According to PBEsol, HfSnO4 in Cmmm (under biaxial strain of +2.4% in the (001) plane) (remark: without LO-TO splitting) has a maximum zone-center phonon frequency (no LO-TO splitting) of 720 cm-1.